Calculated properties

Within r²SCAN, K incorporated on the La sublattice (next to 4 Ga and 8 Si) in La2GaSi3 (Fmmm) (12.5% K doping) is found to have a lattice constant a of 8.285 Å, a lattice constant b of 9.029 Å, a lattice constant c of 14.29 Å, a mean distance from the doped site to its 12 nearest neighbours of 3.315 Å and a change in volume per atom of 0.785 %.
Within BEEF-vdW, MgHg2Se3 (Imm2) (remark: doubtful: it includes the strain energy of another functional's geometry) is found to have a formation energy of -0.45 eV per atom.
Pd4CuAl3 (P4/mmm) was studied in PBEsol, where its bulk modulus equals 174 GPa.
The (110) surface of Li3NbO4 (Pmn21) (8.5 Å film) was studied in LDA (remark: doubtful: it includes the strain energy of another functional's geometry), where its surface energy equals 0.68 J/m².
Within PBEsol, a neutral In-on-Pd antisite in ordered ZrPdAgIn0.5Al0.5 (P-4m2) (32-site supercell) is found to have a density of states within about 0.4 eV of the Fermi level of 0.347 states/eV per atom.
Within HSE06, Cs2SiH6(11-20) (P-3m1) (film thickness 8.6 Å) is found to have a distance between the film's outermost nuclei of 7.934 Å and a shortest distance between two atoms of 1.555 Å.
Within r²SCAN, Zn incorporated on the Ga sublattice in CdGa2O4 (P-42m) (site fraction 1/8) is found to have a lattice constant a of 4.343 Å, a lattice constant c of 5.249 Å, a mean distance from the doped site to its 4 nearest neighbours of 1.935 Å and a change in volume per atom of 0.630 %.
Hf2PbC MAX phase(11-20) (film thickness 5.0 Å) was studied in r²SCAN+rVV10+SOC, where its density of states within about 0.2 eV of the Fermi level equals 0.617 states/eV per atom.